Calculated properties

When an O atom (bonded to 1 In and 2 Ga; 2.57 Å from the defect) at an O vacancy holding one H (charge -1; as H on metal; the missing O was bonded to 1 In, 1 Ga and 2 Zn; nearest metals Ga at 1.7 Å, Zn at 2.0 Å, Zn at 2.4 Å, In at 3.1 Å and Ga at 3.2 Å) in amorphous InGaZnO4 is calculated with r²SCAN (remark: not checked against measurements; a learned potential made the glass; it may ionize in a larger cell; metals trap two of the electrons, and in HSE06 such forms are almost never as stable as charge +1; without the cell's charged background, about 0.2 eV higher per unit of positive charge; with the core hole its sign may differ), the initial-state O 1s binding-energy shift (relative to its element's mean in the defect-free film) is -0.26 eV and the initial-state O 1s binding-energy shift (relative to the same atom without the defect) is 0.02 eV.